Calculated properties

Task: estimate the LDA result for Sn₇Ge₇Si₂ [P3m1, #156] (remark: doubtful: it includes the strain energy of another functional's geometry).
Answer: energy of formation 0.07 eV/atom

Task: estimate the r²SCAN result for HfTiV₂N₄ [Pmm2, #25].
Answer: energy of formation -1.56 eV/atom

Task: estimate the PBEsol result for In8Al2P8BiSb [Pm].
Answer: energy of formation -0.16 eV/atom

Q: What does r²SCAN give for SrPdP₂O₆ [R3, #146]?
A: The energy of formation is -2.07 eV/atom.

Task: estimate the MS0 result for Ge₃Te₄ [R3̄m, #166] (remark: doubtful: it includes the strain energy of another functional's geometry).
Answer: energy of formation -0.03 eV/atom

Task: estimate the SCAN result for Y2TaNbSn2 [P-4m2].
Answer: energy of formation -0.52 eV/atom

Q: What does r²SCAN+D3(BJ) give for 1T-NbSe₂?
A: The energy of formation is -0.96 eV/atom.

Q: What does vdW-DF-cx give for Tl₄IrS₄ [C2/m, #12] (remark: doubtful: it includes the strain energy of another functional's geometry)?
A: The energy of formation is -0.36 eV/atom.

Task: estimate the MACE-MPA-0 (machine-learned potential) result for a 2D sheet of Re₂MoS₆.
Answer: energy of formation -0.54 eV/atom

Q: What does r²SCAN give for YCrB4 [Cmmm]?
A: The energy of formation is -0.65 eV/atom.

Q: What does TM give for Ga₇P₂As₃Sb₂ [R3m, #160] (remark: doubtful: it includes the strain energy of another functional's geometry)?
A: The energy of formation is -0.21 eV/atom.

Q: What does r²SCAN give for Sr₂NiO₃I [P4/nmm, #129]?
A: The energy of formation is -2.15 eV/atom.

Task: estimate the MS1 result for SrAuSi2 [Cmcm] (remark: doubtful: it includes the strain energy of another functional's geometry).
Answer: energy of formation -0.41 eV/atom

Task: estimate the optB86b-vdW result for PuSi₂ [Cmmm, #65] (remark: doubtful: it includes the strain energy of another functional's geometry).
Answer: energy of formation -0.60 eV/atom

Task: estimate the HSE06 result for Sc₄AsTe₃ [Cmmm, #65] (remark: doubtful: it includes the strain energy of another functional's geometry).
Answer: energy of formation -1.38 eV/atom

Q: What does vdW-DF give for TaMoWReSe₈ [Pmm2, #25]?
A: The energy of formation is -0.46 eV/atom.

Task: estimate the HSE06 result for Mg₂AuAlTe₄ [I4̄2m, #121].
Answer: energy of formation -0.71 eV/atom

Q: What does SevenNet-l3i5 (machine-learned potential) give for In₂SSe₂ [R3m, #160] (remark: doubtful: it includes the strain energy of another functional's geometry)?
A: The energy of formation is -0.48 eV/atom.

Q: What does SOGGA give for Gd2Pd6In [P-3m1]?
A: The energy of formation is -0.68 eV/atom.

Q: What does PET-OMat-S (machine-learned potential) give for MoV₂N [P4/nmm, #129]?
A: The energy of formation is -0.34 eV/atom.

Q: What does MACE-MPA-0 (machine-learned potential) give for PbMgSn₂S₄ [Cmmm, #65]?
A: The energy of formation is -0.65 eV/atom.

Q: What does MS2 give for Zr3PtNiCuAl3 [P-6] (remark: doubtful: it includes the strain energy of another functional's geometry)?
A: The energy of formation is -0.74 eV/atom.

Q: What does PBEsol give for NaInAs [P1̄, #2]?
A: The energy of formation is -0.32 eV/atom.

Task: estimate the vdW-DF-cx result for PtAs₂O₂ [R3̄m, #166].
Answer: energy of formation -0.30 eV/atom